Calculated properties

| Crystal | Space group | Functional | Result |
|---|---|---|---|
| MgHfGa2 | P4/mmm | LDA | average DOS within approximately ±0.2 eV of the Fermi level 0.357 states/eV per atom; mean magnitude of the group velocity on the Fermi surface 6.973 10⁵ m/s |
| Ge5C3 | No. 160 | TPSS | average DOS within approximately ±0.2 eV of the Fermi level 0.153 states/eV per atom |